DFT-LDA gives Ni$_4$N [P-43m] (remark: doubtful: it includes the strain energy of another functional's geometry) an energy of formation of 0.11 eV/atom.
PBE+D3(BJ) gives In$_4$NPAs$_2$ [Pm] (remark: doubtful: it includes the strain energy of another functional's geometry) an energy of formation of -0.03 eV/atom.
PET-OMat-S (machine-learned potential) predicts that Al$_2$CuCo [Pmc2$_1$] has an energy of formation of -0.32 eV/atom.
rVV10 gives Ge4SOSeTe [Pm] an energy of formation of -0.42 eV/atom.
r2SCAN meta-GGA gives t-HfO$_2$ (remark: doubtful: it includes the strain energy of another functional's geometry) an energy of formation of -3.75 eV/atom. When HfO2 (monoclinic, P21/c) is measured, the formation enthalpy is -1144.7 kJ/mol (298 K).
DFT (PBEsol) gives Ga$_3$Sc$_2$YN$_6$ [C2] an energy of formation of -1.02 eV/atom.
TPSS predicts that ReTiS$_2$Se$_2$ [Pm] (remark: doubtful: it includes the strain energy of another functional's geometry) has an energy of formation of -0.66 eV/atom.
PET-OMAD-S (machine-learned potential) gives Cd$_2$Mg$_2$S$_3$Se [Cmmm] an energy of formation of -0.95 eV/atom.
DFT (PBEsol) gives Ni$_2$GeSi [P2$_1$/m] an energy of formation of -0.48 eV/atom.
MACE-MPA-0 (machine-learned potential) predicts that Al$_2$GaCo$_2$ [P3m1] has an energy of formation of -0.40 eV/atom.
PBE+U predicts that MnSr$_4$O$_6$ [R-3c] has an energy of formation of -2.82 eV/atom.
SevenNet-0 (machine-learned potential) gives CdSiSb$_2$ [P4/mmm] an energy of formation of 0.27 eV/atom.
PET-OMat-S (machine-learned potential) predicts that CoRhIr2Cu2 [Pmm2] has an energy of formation of 0.11 eV/atom.
WC predicts that Ni$_2$CrMo [P4/mmm] (remark: doubtful: it includes the strain energy of another functional's geometry) has an energy of formation of 0.05 eV/atom.
DFT (PBE) gives SiC [P3m1] an energy of formation of -0.04 eV/atom. Experiment gives SiC (phase not stated) a formation enthalpy of -15 kcal/mol, or -0.325 eV/atom (298 K).
r2SCAN meta-GGA gives TaSiC$_2$ [P6$_3$mc] (remark: doubtful: it includes the strain energy of another functional's geometry) an energy of formation of -0.01 eV/atom.
rVV10 gives ZnCdO$_2$ [P4mm] an energy of formation of -0.97 eV/atom.
WC gives NbTaTl$_6$O$_8$ [Amm2] (remark: doubtful: it includes the strain energy of another functional's geometry) an energy of formation of -1.49 eV/atom.
WC predicts that ZnMgO$_2$ [Cm] (Cm configuration, 50% heteroatomic pairs) has an energy of formation of -2.12 eV/atom.
DFT (PBE) predicts that Ti$_2$WHf$_2$N$_5$ [Imm2] has an energy of formation of -1.31 eV/atom.
TPSS predicts that InScY$_2$N$_4$ [R-3m] (remark: doubtful: it includes the strain energy of another functional's geometry) has an energy of formation of -1.33 eV/atom.
r2SCAN meta-GGA gives Al$_4$Ni$_2$CoRu [Pmmm] (remark: doubtful: it includes the strain energy of another functional's geometry) an energy of formation of -0.69 eV/atom.
TPSS gives Sc$_2$YLaO$_6$ [P4/mmm] (remark: doubtful: it includes the strain energy of another functional's geometry) an energy of formation of -3.29 eV/atom.
PET-MAD-S 1.6 (machine-learned potential) gives In2GaAsSb2 [P3m1] an energy of formation of -0.26 eV/atom.
DFT (PBE) gives Pb2WReO6 [Fm-3m] (remark: doubtful: it includes the strain energy of another functional's geometry) an energy of formation of -1.33 eV/atom.
vdW-DF-cx gives SrPbZr2O6 [P4/mmm] an energy of formation of -3.13 eV/atom.
r2SCAN meta-GGA gives NiS$_3$ [Pmmm] (remark: doubtful: it includes the strain energy of another functional's geometry) an energy of formation of 0.15 eV/atom.
DFT (PBE) predicts that Pt2Pd4Ge2Si [Pm] has an energy of formation of -0.54 eV/atom.
r2SCAN+D3(BJ)-ATM predicts that SnTi$_2$Ba$_3$O$_9$ [Cmmm] has an energy of formation of -3.14 eV/atom.
PBE+U gives CoK$_2$F$_5$ [C2/m] an energy of formation of -2.71 eV/atom.
PBE+U gives KTl2CrF6 [Fm-3m] an energy of formation of -2.69 eV/atom.
DFT-LDA predicts that Hf2Si3C5 [R3m] (remark: doubtful: it includes the strain energy of another functional's geometry) has an energy of formation of 0.41 eV/atom.